Calculated properties

We ran CCSD(T)//ωB97X-D3(BJ) on the gas-phase dissociative ionization e⁻ + InH(NMe2) → InH⁺ + NMe2 + 2 e⁻ (remark: not checked against measurements) and found that its thermochemical threshold energy at 0 K is 9.14 eV.
When a freestanding HfO2 membrane with (101) faces and 8 cation layers, derived from the polar oIII polymorph (Pca2_1) (ε_biaxial = +3%, bare slab, polar axis ∥ [001]) is calculated with one-shot HSE06 on r2SCAN+rVV10 orbitals and geometries (remark: this method missed its lab check; it may have no barrier to the lower form; only metastable; the k-mesh can miss a band edge), the ionisation energy (from the bulk band edge, polarization's positive face) is 6.59 eV and the ionisation energy (from the bulk band edge, polarization's negative face) is 8.04 eV.
We ran rev-vdW-DF2//PBE0-D3(BJ) on the gas-phase reaction WOBr2 → WBr2 + O (remark: not checked against measurements; a ground state's spin is unsure) and found that its reaction enthalpy at 298 K is 796.7 kJ/mol.
We ran optB88-vdW//rev-vdW-DF2 on the reaction RuHF4* → RuF4* + H* on Ru(0001) (remark: the same calculation in rev-vdW-DF2 missed its lab check; further bonds break past the saddle) and found that its activation barrier from the adsorbed reactant is 0.19 eV.
We ran r2SCAN+rVV10//rev-vdW-DF2 on the reaction Ir(EtCp)(cod)(g) + 9/4 CH3OH(g) → Ir(s) + 15/2 C2H4(g) + 9/4 CO(g) (cod: 1,5-cyclooctadiene) (remark: this method missed its lab check, putting depositions too far uphill) and found that its electronic reaction energy is 6.38 eV, its reaction free energy with each gas at 1 bar (200 °C) is 0.37 eV, its reaction free energy with each gas at 1 bar (300 °C) is -0.74 eV and its reaction free energy with each gas at 1 bar (400 °C) is -1.84 eV.
We ran detailed balance with unit sticking on rev-vdW-DF2 on SiI4 adsorbed at the Ru/Si-terminated (110) face of CsCl-type RuSi (remark: this method missed its lab check on binding energies; a pose with a barely broken bond is lower; some starts fell apart, so it may be short-lived) and found that its log10 of the desorption rate constant in s⁻¹ (200 °C) is 3.2, its log10 of the desorption rate constant in s⁻¹ (300 °C) is 5.5 and its log10 of the desorption rate constant in s⁻¹ (400 °C) is 7.1.
When H on a lattice site (HGe) in Ge (charge state -3, off-site H (interstitial–vacancy-like), free-carrier scattering neglected, defect concentration 1×10²⁰ cm⁻³) is calculated with PBEsol (partly with r2SCAN force constants) + T-matrix and Boltzmann transport (remark: the same calculation in r2SCAN missed its lab check on dopants that give free carriers; rough, as its electronic state depends on the k-points; the host's gap nearly or wholly closes in this functional; rough, as an atom is too loosely held to be harmonic; sensitive to a small gap between the defect's levels), the lattice thermal conductivity at 200 K is 17.5 W/(m K), the lattice thermal conductivity at 400 K is 12.0 W/(m K) and the lattice thermal conductivity at 600 K is 9.19 W/(m K).
We ran r2SCAN-D4//ωB97X-D3(BJ) on the gas-phase ion-pair dissociation e⁻ + CrOBr → CrO⁺ + Br⁻ + e⁻ (remark: not checked against measurements) and found that its thermochemical threshold energy at 0 K is 8.89 eV.
We ran DFT-HSE06 on a N vacancy defect neighboring a Fe dopant on a Ga site (VN–FeGa) in GaN (charge +2, spin 2, about Cs symmetry, nucleus: N with 3 Ga at 1.92 to 1.96 Å and 1 Fe at 1.93 Å, 1.93 Å from the atom with the most spin) and found that its isotropic ¹⁴N hyperfine coupling a is 3.40 MHz, its axial ¹⁴N hyperfine coupling b (A∥ = a + 2b) is 0.70 MHz, its quadrupole coupling eQVzz/h of ¹⁴N is -0.88 MHz, its field-gradient asymmetry η is 0.33, its net spin on the atom (in its Voronoi cell) is 0.120 electrons and its net s spin on the atom (in its PAW sphere) is 0.005 electrons.
When the gas-phase ion-pair formation e⁻ + Nb(NtBu)Cl2 → NbCl2⁻ + NtBu⁺ (rearranged) + e⁻ is calculated with ωB97M-V//ωB97X-D3(BJ) (remark: not checked against measurements; a ground state's spin is unsure), the thermochemical threshold energy at 0 K is 9.80 eV.
When a Ru dopant on a C site (RuC) in ZrC in Fm-3m (chemical potentials bounded by the elemental phases or spontaneous vacancy formation, competing compounds not considered) is calculated with optB86b-vdW on r2SCAN geometries (remark: not checked against measurements), the solution energy (Zr-rich, Ru from bulk Ru) is 5.10 eV and the solution energy (C-rich, Ru from bulk Ru) is 6.29 eV.
When the aqueous Si–H cleavage reaction between HCl and Si(OSiH3)3-H (a molecular model of the native oxide layer on Si) (direct mechanism with no adduct intermediate, 3 additional explicit waters, preformed etchant complex at 1 mol/L) is calculated with ωB97M-V/SMD//B3LYP-D4 (remark: this method missed its lab check), the gas-phase electronic part of the Gibbs energy barrier at 25 °C is 21.9 kJ/mol, the continuum solvation part of the Gibbs energy barrier at 25 °C is 54.6 kJ/mol, the zero-point part of the Gibbs energy barrier at 25 °C is 0.1 kJ/mol, the thermal enthalpy part of the Gibbs energy barrier at 25 °C is 1.5 kJ/mol and the entropic (-TΔS) part of the Gibbs energy barrier at 25 °C is 54.5 kJ/mol.
When Zn on a lattice site neighboring C on a lattice site (ZnSi–CSi) in Si (charge 0, spin 1, about C3v symmetry, nucleus: C with 3 Si at 1.95 Å and 1 Zn at 2.08 Å, part of the defect, 4.04 Å from the atom with the most spin) is calculated with PBEsol on HSE06 geometries, the isotropic ¹³C hyperfine coupling a is -1.61 MHz, the axial ¹³C hyperfine coupling b (A∥ = a + 2b) is -0.66 MHz and the net spin on the atom (in its Voronoi cell) is 0.019 electrons.
We ran r2SCAN+rVV10 on a surface Al atom (bonded to 3 N, and to C of the adsorbate; 0.2 Å above the adsorbate-free surface's top heavy atom) beside reacted SiMe3(NMe2) (split into C4H12NSi (on Al and N) and CH3 (on Al)) on clean AlN(10-10) (areal coverage of 1.08 per square nanometer) (remark: other products may be lower) and found that its shortest bond length Al-N is 1.90 Å, its longest bond length Al-N is 2.00 Å and its bond length Al-C (to the adsorbate) is 1.99 Å.
When one Mn atom on free-standing monolayer 1H-NbS2 with one S vacancy in the upper face (where it lands from above, in a periodic sheet of 47 atoms) is calculated with rev-vdW-DF2, the work function (on the atom's side) is 5.78 eV.
We ran transition-state theory on HSE06-D3(BJ)//r2SCAN+rVV10 on MoCl5 adsorbed on a full inhibitor layer of tris(dimethylamino)(methyl)silane (bound by SiMe(NMe2)3 + H* → SiC5H15N2* + C2H7N; 1.4 per nm²), less one molecule per cell, on amorphous SiO2 with 4.1 OH per nm² (1.45 nm² cell) (remark: not checked against measurements; one patch of a glass that a learned potential made; the slab has a lower form; with estimated vibrations) and found that its Arrhenius activation energy of molecular desorption (400 °C) is 1.28 eV, its log10 of the rate constant of molecular desorption in s⁻¹ (250 °C) is 6.0, its log10 of the rate constant of molecular desorption in s⁻¹ (400 °C) is 8.8 and its log10 of the rate constant of molecular desorption in s⁻¹ (550 °C) is 10.5.
When monoclinic (P21/c) Hf0.5Zr0.5O2 with Cd on 6.25% of the cation sites and compensating vacancies on 3.12% of the O sites (stress-free, one quasi-random Hf15Zr15Cd2O62 cell) is calculated with DFT-PBEsol, the mean static permittivity (at fixed strain) is 19.0, the lowest principal static permittivity (at fixed strain) is 16.0, the middle principal static permittivity (at fixed strain) is 20.0 and the highest principal static permittivity (at fixed strain) is 21.1.
We ran r2SCAN-D4/SMD//B3LYP-D4 on the Si–N bond-breaking reaction of Si(OH)3-N(SiH3)2 (a cluster representing silicon nitride) with HF and HCl in water (explicit solvation by 3 extra waters, 1 molar etchant in preassociated form, associative channel) (remark: this method missed its lab check; ωB97M-V's Si-N barriers are far below those from measured etch rates) and found that its Gibbs energy barrier at 25 °C (largest rise from the reactants or any minimum reached first) is 53.5 kJ/mol and its log10 of the Eyring rate per bond in s⁻¹ (25 °C, 1 mol/L of preassociated etchant) is 3.4.
When a single O atom inserted into amorphous Ta4N (in one simulation cell, at the highest saddle point of the most favorable long-range diffusion path, 1.99, 2.00 and 2.09 Å from neighboring Ta atoms) is calculated with DFT-r2SCAN (remark: a learned potential made the glass), the imaginary vibrational frequency of O in the fixed host (lowest of three modes) is 202 cm⁻¹, the vibrational frequency of O in the fixed host (middle of three modes) is 473 cm⁻¹ and the vibrational frequency of O in the fixed host (highest of three modes) is 553 cm⁻¹.
When a Ge dopant on an As site (GeAs) in GaAs (charge -1, atom: Ga with 1 Ge at 2.40 Å and 3 As at 2.47 Å, 2.4 Å from the defect) is calculated with HSE06 ΔSCF on r2SCAN geometries (remark: such values missed their lab check, which had only other elements; one k-point can split like atoms by about 0.3 eV), the core-level Ga 2p binding-energy shift (relative to the perfect crystal) is -0.61 eV.
When gaseous Ti(C6H6)2 is calculated with PBE0-D3(BJ), the dipole moment is 0.00 D, the HOMO energy is -4.35 eV, the computed HOMO-LUMO gap is 3.21 eV, the zero-point energy is 530.1 kJ/mol and the standard entropy at 298 K is 394 J/(mol K).
We ran LDA on rescaled PBEsol geometries on the (2 2 -1)-oriented surface of MoSi2 (C11b structure, unreconstructed, vicinal to (110), third lowest-energy edge termination in PBEsol at midway chemical potentials, whose least coordinated atom is Mo with 5 neighbours, with 1 fewer Si atom per period than the crystal and its terraces would have) (remark: not checked against measurements) and found that its surface energy (chemical potentials midway between the pure elements' limits) is 2.83 J/m2.
When a Sb dopant on an Al site (SbAl) in zinc-blende AlP in F-43m (+2 charge state, excluding phonon scattering by free carriers) is calculated with r2SCAN + T-matrix and Boltzmann transport (remark: this method missed its lab check on dopants that give free carriers; the defect's scattering is probably a little low), the threshold defect concentration (lowering the lattice thermal conductivity at 300 K by 10%) is 3.4e+18 cm⁻³ and the threshold defect concentration (lowering the lattice thermal conductivity at 300 K by 50%) is 5.8e+19 cm⁻³.
We ran DD-PBE0 on interstitial O in amorphous In-Ga oxide (In:Ga = 1:1) (at a site where it rests at charge 0 as a peroxide ion, with O bonded to Ga at 1.93 Å, Ga at 1.94 Å, and O bonded to Ga at 1.98 Å, In at 2.15 Å) (remark: a learned potential made the glass; not checked against measurements, and a related check on crystals missed; one site in one model; includes a lasting rearrangement of the glass) and found that its transition level below conduction band (0/-2) is 1.73 eV and its transition level above valence band (0/-2) is 2.01 eV.